Crystal	System	Functional	Remark	Result
OH–Si(111) with 100% coverage of the atop sites	Br atom (no bond to the surface; accepting 3 H bonds from O) of reacted HBr (split into Br (with no bond to the surface) and H (on O)), adsorbed at a surface density of 0.87 × 10¹⁴ per cm²	HSE06 ΔSCF on r2SCAN+rVV10 geometries	not checked against measurements; an idealized termination; other products may be lower	core-level Br 3d5/2 binding-energy shift (relative to Br bonded to H in gaseous HBr) -4.51 eV
OH-terminated m-HfO2(-111) (terminal OH: 2.3 nm⁻², bridging OH: 2.3 nm⁻²)	Br atom (in Br2HHfO; bonded to Hf, and to Hf of the surface) of the adsorbed product of the step O-HfBr3* + H2O → O-HfBr2(OH)* + HBr (earlier: HfBr4 binds at O-H and loses Br as HBr), adsorbed at a surface density of 0.76 × 10¹⁴ per cm²	PBEsol ΔSCF on r2SCAN+rVV10 geometries	not checked against measurements; the product may have lower forms	core-level Br 3d5/2 binding-energy shift (relative to Br bonded to Hf in gaseous HfBr4) -2.25 eV
clean Cu(111)	Br atom (bonded to 3 Cu of the surface; one of 2 alike) of reacted GaBr3 (split into BrGa (on Cu) and 2 × Br (on Cu)), adsorbed at a surface density of 1.14 × 10¹⁴ per cm²	RPBE ΔSCF on r2SCAN+rVV10 geometries	not checked against measurements; other products may be lower	core-level Br 3d5/2 binding-energy shift (relative to Br bonded to Ga in gaseous GaBr3, after adding the adsorbate-free surface's work function) -2.88 eV